We ran an optimally tuned hybrid with spin-orbit coupling on K2AsS3 [C2/m] and found that its calculated VBM–CBM gap is 4.12 eV.
We ran HSE06 on orthorhombic perovskite calcium hafnium sulfide and found that its calculated VBM–CBM gap is 2.34 eV.
We ran HSE06 on perovskite SrBiO3 and found that its calculated VBM–CBM gap is 1.19 eV.
When HfTe4 [P4/mcc] is calculated with r²SCAN, the calculated VBM–CBM gap is 0.00 eV.
We ran r²SCAN on TmFe2Si2 [I4/mmm] (remark: 4f levels left out) and found that its calculated VBM–CBM gap is 0.00 eV.
We ran DD-r2SCANH with spin-orbit coupling on Cs2SnTe2Se [C2/m] and found that its calculated VBM–CBM gap is 2.86 eV.
When MgZrN2 [R-3m] is calculated with HSE06, the calculated VBM–CBM gap is 2.08 eV.
We ran HSE06 on YbBr2 [Pbcn] and found that its calculated VBM–CBM gap is 3.14 eV.